Crystal, Space group, Case, Functional, Remark, Result, experiment
strontium copper manganese telluride SrCuMnTe3, No. 11, "(0 0 1) facet, 9.0 Å slab", PBEsol, -, E_vac − E_F 4.88 eV, -
lanthanum lutetium oxide(11-20) surface, No. 156, 5.6 Å slab, HSE06, -, calculated E_g^dir 3.967 eV, "bulk LaLuO3 (perovskite, Pnma): optical gap = 5.6 eV"
Fr2NaAsBr6, No. 225, "Ti dopant on an As site (Ti_As), 1 out of 4", PBEsol, "doubtful: the run may have ended in a false, metastable or unconverged electronic or spin state", substitution energy -2.98 eV, -
silicon disulfide, -, "Ga dopant on a Si site (Ga_Si) in a sheet, doped with 6.25% gallium", HSE06, "doubtful: the run may have ended in a false, metastable or unconverged electronic or spin state", calculated largest energy gap near the Fermi level 1.781 eV; maximum site-projected spin moment 0.074 μ_B, -
barium ytterbium rhenium oxide Ba2YbReO6, No. 225, "Cl dopant on an O site (Cl_O), 1 out of 24", HSE06, "doubtful: the run may have ended in a false, metastable or unconverged electronic or spin state", "near-Fermi-level density of states (DOS, window half-width ≈ 0.4 eV) 0.403 states/eV per atom", -
ThRh2B2C, I4/mmm, "Ga substituting for B, 1 in 10", PBEsol, -, substitution energy 1.94 eV, -
Ta-Ru compound TaRu, No. 65, -, HSEsol, -, calculated VBM–CBM gap 0.00 eV, -
Ti-W-Co compound Ti5WCo4, No. 123, "(1 1 0) facet, 6.4 Å slab", HISS, -, "near-Fermi-level density of states (DOS, window half-width ≈ 0.2 eV) 0.459 states/eV per atom", -
zinc tantalate(1 0 0) surface, No. 44, 5.6 Å slab, HISS, -, calculated E_g^dir 6.160 eV, bulk ZnTa2O6 (Pbcn): band gap = 4.36 eV
Ca-Ag-Al compound CaAgAl6, No. 123, "neutral Al antisite on the Ca site (Al_Ca), vs. pure elements, 32 atoms/cell", r²SCAN-L, doubtful: it includes the strain energy of another functional's geometry, formation energy 2.78 eV, -
Sc-Zr-Rh compound Sc5ZrRh4, No. 123, -, r2SCAN, -, "near-Fermi-level density of states (DOS, window half-width ≈ 0.2 eV) 0.622 states/eV per atom", -
L12 Fe3Pt, No. 221, "In dopant on a Fe site (In_Fe), 1 out of 24", HSE12, -, maximum site-projected spin moment 3.478 μ_B, -
barium magnesium sulfide BaMgS2, No. 62, "(0 0 1) facet, 20.7 Å slab", HISS, -, calculated E_g^dir 3.687 eV, -
Zr3MoVRuSi3, No. 6, -, r2SCAN, -, mean atomic volume 16.4 Å3/atom, -
niobium gallium carbide(11-20) surface, No. 166, 9.4 Å slab, PBEsol, -, "near-Fermi-level density of states (DOS, window half-width ≈ 0.2 eV) 0.594 states/eV per atom", -
Mn-Co compound MnCo4, No. 87, -, optPBE-vdW, doubtful: it includes the strain energy of another functional's geometry, heat of formation 0.09 eV/atom, -